Calculated properties

1. bare Si0.5Ge0.5(100), with buckled dimers (p(2×2)), surface Ge atom (bonded to Si and 2 Ge, and to Mo of the adsorbate; 0.5 Å below the adsorbate-free surface's top heavy atom) beside intact adsorbed MoO2Cl2, coverage 0.82 per nm²: HSE06 ΔSCF on r²SCAN+rVV10 geometries (remark: its lab check passed, but had no case like this; one random arrangement of the alloy; a 3p hole stands in for the 3d one; at best metastable, as a reacted form is lower) Ge 3d5/2 binding energy (referenced to the vacuum level of the adsorbate-free surface, calibrated to one measured line) 34.01 eV, Ge 3d5/2 binding energy shift relative to the substrate peak 0.07 eV